Calculated properties

## a-InGaZnO₄, Zn atom (bonded to 5 O; 2.40 Å from the defect) at interstitial H (charge -1; as a hydroxyl; nearest metals Zn at 2.4 Å, Zn at 2.5 Å, Ga at 2.5 Å, Ga at 2.5 Å and In at 2.8 Å)
r2SCAN results
remark: not checked against measurements; a learned potential made the glass; metals trap two of the electrons, and in HSE06 such forms are almost never as stable as charge +1; without the cell's charged background, about 0.2 eV higher per unit of positive charge; with the core hole its sign may differ
initial-state Zn 1s binding-energy shift (relative to its element's mean in the defect-free film): -0.52 eV
initial-state Zn 1s binding-energy shift (relative to the same atom without the defect): 0.02 eV